DFT results

Formula	Space group	Functional	Remark	Highest phonon wavenumber at q = 0 (without LO–TO splitting) [cm-1]
YNb2Ru3	P4/mmm, #123	PET-OMAD-S (machine-learned potential)	without LO-TO splitting	255
Sr3SSe2	P-3m1	GGA-PBEsol	without LO-TO splitting	231
Cs3PtO4	I4/mmm, #139	GGA-PBEsol	without LO-TO splitting	711
In3Al2P4As	Imm2, #44	PET-MAD-S 1.6 (machine-learned potential)	without LO-TO splitting	428
TaCo2Ni	R-3m, #166	MACE-MPA-0 (machine-learned potential)	without LO-TO splitting	271
MnNi2Zn	I4/mmm, #139	GGA-PBEsol	without LO-TO splitting	275
ScPoBr	Pmmn, #59	BEEF-vdW	without LO-TO splitting	235
Fr2NaInF6	Fm-3m, #225	PET-MAD-S 1.6 (machine-learned potential)	without LO-TO splitting	415
TiWO3	C2/m, #12	GGA-PBEsol	without LO-TO splitting	659
Ga5N2P3	Imm2, #44	GGA-PBEsol	without LO-TO splitting	567
FePt4Pd4	I4/mmm, #139	GGA-PBEsol	without LO-TO splitting	202
Cs2Te3	Immm, #71	PET-MAD-S 1.6 (machine-learned potential)	without LO-TO splitting	120
Sr4Ag	Fdd2, #43	PET-OMat-S (machine-learned potential)	without LO-TO splitting	127
Ti7Co6	R-3m, #166	MACE-MPA-0 (machine-learned potential)	without LO-TO splitting	289
La2NiGaSi2	Imm2, #44	PET-OMat-S (machine-learned potential)	without LO-TO splitting	322
BaSrPt	P3m1, #156	GGA-PBEsol	without LO-TO splitting	121
Cs2TlSb	Imm2, #44	PET-MAD-S 1.6 (machine-learned potential)	without LO-TO splitting	120
BaAuZnIn	R3m, #160	PET-MAD-S 1.6 (machine-learned potential)	without LO-TO splitting	162
Sn2PtS6	C2/m, #12	SevenNet-0+D3(BJ) (machine-learned potential)	without LO-TO splitting	327
SrScCuTe3	Cmcm, #63	GGA-PBEsol	without LO-TO splitting	221
Sc4Bi2O	I4/mmm, #139	r²SCAN	doubtful: it relaxed to a cell whose proportions differ from the given one's by over 8%; without LO-TO splitting	518
CaNi4Si2	P42/mnm	MACE-MPA-0 (machine-learned potential)	without LO-TO splitting	333
strontium orthosilicate (Sr2SiO4)	Fddd, #70	MACE-MPA-0 (machine-learned potential)	without LO-TO splitting	868
PdZrAs2	P4/nmm	GGA-PBEsol	without LO-TO splitting	226
Ca2LaAg2Ge2	R-3m, #166	PET-OMat-S (machine-learned potential)	without LO-TO splitting	199
WMoSe2Te2	C2/m, #12	SevenNet-l3i5+D3(BJ) (machine-learned potential)	without LO-TO splitting	306
Zr2MnRh	P4/mmm, #123	MACE-MPA-0 (machine-learned potential)	without LO-TO splitting	211
LaRh4In6	I-42m, #121	GGA-PBEsol	without LO-TO splitting	244
Pt7AlGe2	I4/mmm, #139	MACE-MPA-0 (machine-learned potential)	without LO-TO splitting	243
SrCaCu2As2	P-3m1	GGA-PBEsol	without LO-TO splitting	221
As5P	Aem2, #39	LDA	without LO-TO splitting	337
ScAgGa	P-62m, #189	GGA-PBEsol	without LO-TO splitting	227